Task: estimate the HSE06 result for CsCl-type ZrOs (r2SCAN structure).
Answer: ballistic conductance per unit area across the (001) plane 0.309 ×10¹⁵ S/m², ballistic conductance per unit area across the (110) plane 0.314 ×10¹⁵ S/m² and ballistic conductance per unit area across the (111) plane 0.317 ×10¹⁵ S/m²

Q: What does HSE06 on r2SCAN geometries give for an In atom (bonded to 5 O at 2.09 to 2.36 Å) in amorphous In-Ga-Zn-O (In:Ga:Zn = 2:1:1) (defect-free, quenched sample 3) (remark: such values missed their lab check, which had only other elements; a learned potential made the glass)?
A: The ¹¹⁵In NMR quadrupolar coupling parameter C_Q is -158 MHz.

Q: What does r2SCAN-D4//ωB97X-D3(BJ) give for the gas-phase DI channel e⁻ + OsOCl$_{3}$ → 2e⁻ + OsCl$_{3}$⁺ + O (remark: not checked against measurements)?
A: The thermodynamic energy threshold E$_{thr}$ at 0 K is 14.00 eV.

Q: What does r2SCAN+rVV10 give for an interstitial H atom close to the interface of amorphous HfO$_{2}$ with single-layer WS$_{2}$ (0.4 Å into the monolayer WS2 from interface 2, bonded to 1 O at charge +1, bonded to 1 Hf at charge -1) (remark: one site in one model; the same calculation in HSE06 missed its lab check)?
A: The effective correlation energy U_eff at charge state 0 is -3.12 eV.

Task: estimate the r2SCAN+rVV10 result for cation-deficient wurtzite AlN with 2.08% of cation sites vacant to compensate O on 6.25% of anion sites ((0001) film at -2% biaxial strain, Al47N45O3 cell) (remark: not checked against measurements).
Answer: piezoelectrically stiffened longitudinal sound velocity along the c axis 11.45 km s⁻¹

Task: estimate the r2SCAN result for a Ga atom (bonded to 4 O; 3.33 Å from the defect) at an O vacancy (charge +2; the missing O was bonded to 3 Ga and 1 Zn; nearest metals Ga at 2.1 Å, Ga at 2.3 Å, Ga at 2.8 Å, Zn at 2.9 Å and Ga at 3.1 Å) in amorphous Ga-Zn-O with Ga:Zn = 5:1 (remark: not checked against measurements; a learned potential made the glass; includes a lasting rearrangement of the glass; without the cell's charged background, about 0.2 eV higher per unit of positive charge; with the core hole its sign may differ).
Answer: initial-state Ga 1s core-level binding energy shift relative to the Ga average in the defect-free film 0.12 eV and initial-state gallium 1s core-electron binding energy minus that of the same atom without the defect 0.17 eV

Task: estimate the r2SCAN result for Nb_Ta at the (112) CTB in Ta (space group Im$\bar{3}$m) (after sliding sideways from the ideal structure) (remark: not checked against measurements).
Answer: ΔE$_{seg}$ (site adjacent to the fault plane, nearest position, negative = segregation favored) 0.050 eV and minimum segregation energy among sites near the fault, negative if attractive -0.042 eV

Task: estimate the B3LYP-D4/C-PCM result for the first intermediate in the aqueous cleavage of the Si-N bond of Si(NH2)F2-NHSiH3 (a cluster model of silicon nitride) by acid hydrolysis with H3O⁺ (3 further explicit waters, etchant at 1 mol/L, associative path; at this point: adduct).
Answer: Si–N distance to the leaving group 1.706 Å, d(Si–O) of the new bond 1.721 Å and new bond–leaving group bond angle 123 degrees

Task: estimate the r2SCAN+rVV10 on rescaled r2SCAN geometries result for interstitial Ar in TiN (space group Fm-3m) (another low site, Ar takes a site of N and pushes that atom out, Ar next to 4 N and 6 Ti, host N displaced off the lattice sites, 0.55 Å from the nearest ideal N site) (remark: not checked against measurements; the small cell strains the interstitial, raising its energy).
Answer: relative energy (above r2SCAN's most stable site, which has Ar next to 6 N and 6 Ti, host N displaced off the lattice sites; without zero-point energy) 0.05 eV

Task: estimate the transition-state theory on HSE06-D3(BJ)//r2SCAN+rVV10 result for the reaction Hf(NEtMe)4 → Hf(NEtMe)3* + NEtMe* (with further changes of bonds; Hf(NEtMe)4 = tetrakis(ethylmethylamido)hafnium) on OH-terminated wz-CoO(0001), 5.7 bridge-bonded OH per nm², a model for cobalt's native oxide (1.40 nm² cell, gas at 10 Pa) (remark: r2SCAN+rVV10 missed its lab check on sticking probabilities; a higher saddle may lie on the way; includes a rearrangement of the surface; with estimated vibrations).
Answer: log10 k$_{fwd}$ (k$_{fwd}$ in s⁻¹, adsorbed reactant) at 250 °C 5.5

Task: estimate the HSE06 result for La2Ni2In (space group Pbam) (r2SCAN structure, axes c < a < b).
Answer: ballistic conductance per unit area across the (111) plane 0.388 ×10¹⁵ S/m²

Task: estimate the r2SCAN+rVV10 result for BH$_{3}$ adsorbed on the α-cristobalite SiO$_{2}$ (101) surface (4.9 single silanols nm⁻²) (coverage 0.61 per nm², intact).
Answer: minimum B-O distance between adsorbate B and surface O 1.65 Å and largest change in B-H bond length on adsorption 0.025 Å

Q: What does r2SCAN give for H_i in a-In-Zn-O (In:Zn = 1:2) (charge 0, with H bonded to Zn at 1.70 Å, In at 1.96 Å, and 2.17 Å from the nearest O) (remark: a learned potential made the glass)?
A: The net Bader charge of H is -0.26 e.

Task: estimate the r2SCAN+rVV10 result for Lu-doped polar orthorhombic HfO$_{2}$ (Pca2₁) with Lu on 6.25% of cation sites and charge-compensating vacancies on 1.56% of O sites (stress-free, one quasi-random Hf30Lu2O63 cell, uniform polarization reversal with the polar and spacer layers swapping roles) (remark: this method missed its lab check; another path to the same state is lower; real films switch at far lower fields).
Answer: theoretical intrinsic coercivity from the steepest slope of the polarization-reversal path, forward 17.9 MV/cm and ideal coercive field from the steepest point of the switching energy profile, backward 15.8 MV/cm

Task: estimate the HSE06 on r2SCAN geometries result for an O atom (bonded to 1 In, 1 Ga and 1 Zn at 1.83 to 2.08 Å) in low-density non-crystalline InGaZnO$_{4}$ (mass density 5.24 g/cm³) (defect-free, quenched sample 1) (remark: such values missed their lab check; a learned potential made the glass).
Answer: oxygen-17 quadrupolar coupling C_Q 5.34 MHz

Task: estimate the r2SCAN result for monoclinic (P21/c) Hf0.5Zr0.5O2 with Sc on 6.25% of the cation sites and compensating vacancies on 1.56% of the O sites (stress-free, one quasi-random Hf15Zr15Sc2O63 cell).
Answer: ⟨ε^S⟩, static relative permittivity 18.6, smallest principal component of the clamped static dielectric tensor 15.7, ε$_{2}$^S (static, ε$_{1}$^S ≤ ε$_{2}$^S ≤ ε$_{3}$^S, principal values) 19.3 and largest principal static ε$_{r}$ at constant strain 20.7